Computed values

[HSE06@PBE] CaSrZr2O6 (space group Cmmm): calculated band gap Eg = 5.2 eV
[DFT-PBEsol] CoNiMo2 (space group P3m1, no. 156), fixed Mo2RuCo cell: average DOS within approximately ±0.2 eV of the Fermi level = 1.049 states/eV per atom, Fermi-surface average of vF = 2.961 10⁵ m/s, spin polarization P close to the Fermi level = -9.62 %, largest on-site spin moment = 0.884 μ_B
[DFT-PBEsol] GaNi2La2As (space group Imm2, no. 44), (001) in-plane biaxial strain of +1%: longest Ga–neighbour distance in the first coordination sphere = 2.414 angstrom, strain component in the direction normal to (001) = -1.157 %
[DFT-PBEsol] Sn2GeSiO8 (space group P2/m, no. 10): V/N = 10 Å³ per atom
[PET-MAD-S 1.6 (machine-learned potential)] osbornite (titanium(III) nitride), (001) in-plane biaxial strain of -1% (remark: without LO-TO splitting): maximum zone-center phonon frequency (no LO-TO splitting) = 562 1/cm
[PW91] ZrPbO2Se (space group P4/mmm, no. 123), at 7.5 gigapascals: V/N = 18 Å³ per atom
[GFN1-xTB (tight binding)] SbB7N8 (space group Amm2) (remark: without LO-TO splitting): maximum zone-center phonon frequency (no LO-TO splitting) = 1542 1/cm
[SevenNet-l3i5 (machine-learned potential)] Cd2Hf (space group P6_3/mmc, no. 194): Hill-averaged shear modulus GH = 20.08 GPa, Hill Young's modulus EH = 56.03 GPa, single-crystal elastic constant C11 = 119.0 GPa, single-crystal elastic constant C12 = 68.30 GPa, single-crystal elastic constant C13 = 74.10 GPa, single-crystal elastic constant C33 = 130.5 GPa
[DFT-PBE] Na3Li2F5 (space group R-3m) (remark: doubtful: it includes the strain energy of another functional's geometry): formation energy from the elements = -2.9 eV atom⁻¹
[DFT-PBEsol] Ag2MgSiO4 (space group I-4, no. 82): V/N = 13 Å³ per atom
[DFT-PBEsol] VAlO3 (space group R32): formation energy from the elements = -2.7 eV atom⁻¹
[PET-OMat-S (machine-learned potential)] MoTiN2 (space group P-6m2, no. 187), (10-10) in-plane biaxial strain of -1%: V/N = 10 Å³ per atom